{"formula": "Sr3PbSn2O9", "sg": "P-3m1", "xc": "M06-SX", "theoretical minimum vertical band gap [eV]": 2.882}
{"formula": "Ag2AlCl6Na", "sg": "R3", "case": "+2.4% (10-10) biaxial strain", "xc": "DFT-PBEsol", "mean atomic volume [Å3/atom]": 22}
{"formula": "CrIr9V2", "sg": "P4/mmm", "xc": "SevenNet-0 (machine-learned potential)", "modulus of rigidity (Hill average) [GPa]": 85.16, "VRH Young's modulus [GPa]": 233.6, "elastic stiffness c11 [GPa]": 375.4, "elastic stiffness c12 [GPa]": 265.7, "elastic stiffness c13 [GPa]": 268.6, "elastic stiffness c33 [GPa]": 377.5}
{"formula": "BiS2Sb3Se2Te2", "sg": "Cm", "xc": "HSE06+D3(BJ)", "remark": "doubtful: the gap is so narrow that the bands may be crossed or inverted", "theoretical minimum vertical band gap [eV]": 0.141}
{"formula": "FLiSrTe", "sg": "P4/nmm", "xc": "DFT-PBEsol", "lowest q = 0 optical phonon frequency ν_opt (minus sign if imaginary) [cm^-1]": 76.11}
{"formula": "CsCl-type AlRh", "case": "-0.75% (001) biaxial strain", "xc": "DFT (LDA)", "density of states N(E) averaged over approximately EF ± 0.2 eV [states/eV per atom]": 0.315, "mean Fermi velocity ⟨vF⟩ [10⁵ m/s]": 5.217}
{"formula": "α-SSn", "case": "-0.8% (001) biaxial strain", "measured": "unstrained SSn (orthorhombic, Pnma): electron mass 0.45 m_e (density-of-states)", "xc": "LAK", "electron effective mass m* [m0]": 0.31}
{"formula": "AsHf6P3Sc2", "sg": "Amm2", "xc": "DFT (r2SCAN)", "density of states N(E) averaged over approximately EF ± 0.4 eV [states/eV per atom]": 0.598}